Computed values

When U2Pt2Sn (P42/mnm) is calculated with r2SCAN, the U-6d N(E_F) per eV per U atom is 0.46, the U-5f N(E_F) per eV per U atom is 1.10, the Pt-5d N(E_F) per eV per Pt atom is 0.10, the Sn-5s N(E_F) per eV per Sn atom is 0.020 and the Sn-5p N(E_F) per eV per Sn atom is 0.21.
We ran r2SCAN on Ho2FeC4 (Ibam) and found that its Ho-5d N(E_F) per eV per Ho atom is 0.025, its Fe-3d N(E_F) per eV per Fe atom is 0.083 and its C-2p N(E_F) per eV per C atom is 0.017.
When Ta2C (Pbcn) is calculated with r2SCAN, the Ta-5d N(E_F) per eV per Ta atom is 0.37 and the C-2p N(E_F) per eV per C atom is 0.048.
We ran r2SCAN on Sr3NiAu (C2/m) and found that its Sr-4d N(E_F) per eV per Sr atom is 0.71, its Ni-3d N(E_F) per eV per Ni atom is 0.66 and its Au-5d N(E_F) per eV per Au atom is 0.036.
When La2Au15Sn2 (R-3m) is calculated with r2SCAN, the La-5d N(E_F) per eV per La atom is 1.04, the La-4f N(E_F) per eV per La atom is 0.10, the Au-5d N(E_F) per eV per Au atom is 0.12, the Sn-5s N(E_F) per eV per Sn atom is 0.043 and the Sn-5p N(E_F) per eV per Sn atom is 0.47.
When La2Rh3InGe4 (P-4m2) is calculated with r2SCAN, the Ge-4p N(E_F) per eV per Ge atom is 0.36.
We ran r2SCAN on WRuZn (P4/nmm) and found that its W-5d N(E_F) per eV per W atom is 0.39, its Ru-4d N(E_F) per eV per Ru atom is 0.33 and its Zn-3d N(E_F) per eV per Zn atom is 0.003.
When Ti3MoN4 (Pm-3m) is calculated with r2SCAN, the Ti-3d N(E_F) per eV per Ti atom is 0.68, the Mo-4d N(E_F) per eV per Mo atom is 1.59 and the N-2p N(E_F) per eV per N atom is 0.18.
When Ca5CdPb3 (P63/mcm) is calculated with r2SCAN, the Ca-3d N(E_F) per eV per Ca atom is 0.49, the Cd-4d N(E_F) per eV per Cd atom is 0.013, the Pb-6s N(E_F) per eV per Pb atom is 0.008 and the Pb-6p N(E_F) per eV per Pb atom is 1.01.
We ran r2SCAN+rVV10 on Ni3Te2 (C2/m) and found that its Ni-3d N(E_F) per eV per Ni atom is 0.81, its Te-5s N(E_F) per eV per Te atom is 0.024 and its Te-5p N(E_F) per eV per Te atom is 0.51.
We ran r2SCAN on NbV2Pd6 (C2/m) and found that its Nb-4d N(E_F) per eV per Nb atom is 0.72, its V-3d N(E_F) per eV per V atom is 0.75 and its Pd-4d N(E_F) per eV per Pd atom is 0.13.
We ran r2SCAN on Mo13Mn3 (Amm2) and found that its Mo-4d N(E_F) per eV per Mo atom is 0.55 and its Mn-3d N(E_F) per eV per Mn atom is 0.69.